First-principles data

The (100) surface of Mn$_2$YGeSi in I4mm (3.9 Å film) was studied in HSE06 (remark: doubtful), where its near-Fermi-level density of states (DOS, window half-width ≈ 0.2 eV) equals 0.345 states/eV per atom.